First-principles data

Formula	Space group	Case	Theory	Remark	ΔH_f (E_F = E_VBM + E_g/2) [eV]
monoclinic bismuth indium gallium sulfide (BiIn₂GaS₆)	P2₁/m	Ga vacancy defect, defect formation energy minimized over growth conditions	r²SCAN+rVV10 with HSE06 band edges	further charges may be stable	2.14